DFT results

transition-state theory on r2SCAN+rVV10 gives the reaction butanal → C4H8O(CH3)* (in which the surface's Si-C bond parts, with what it took from the surface in brackets) on methylated amorphous SiO2 (a model of SiOCH), with 2.8 Si-CH3 and 1.4 OH per nm² (1.45 nm² cell, gas at 10 Pa) (remark: this method missed its lab check on sticking probabilities; one patch of a glass that a learned potential made; the slab may have a lower form; with estimated vibrations) a log10 of the net turnover frequency in s⁻¹ at 150 °C, neglecting competing reactions of -23.7, a log10 of the net turnover frequency in s⁻¹ at 250 °C, neglecting competing reactions of -19.4, a log10 of the net turnover frequency in s⁻¹ at 350 °C, neglecting competing reactions of -16.4 and a log10 of the net turnover frequency in s⁻¹ at 450 °C, neglecting competing reactions of -14.2.